Computed values

We ran HSE06@PBE on rutile tin dioxide (ε_biax = -1.2% in the (110) plane) and found that its theoretical bandgap energy is 2.60 eV. When SnO2 (P42/mnm) is measured, the band gap is 3.6 eV (n-type).
When Cu₂ZnSiS₄ (copper zinc silicon sulfide) (space group No. 31) (ε_biax = -1.2% in the (001) plane) is calculated with DFT-PBE, the theoretical bandgap energy is 1.79 eV. In experiments on unstrained Cu2ZnSiS4 (orthorhombic, wurtzite-derived, Pmn21), the band gap is 3.25 eV.
We ran DFT (LDA) on CrMoN2 (space group P-6m2) (remark: not the ground state) and found that its theoretical bandgap energy is 0.00 eV.
When AgLa₃S₇Si (space group No. 173) is calculated with DFT-HSE06, the theoretical bandgap energy is 2.82 eV.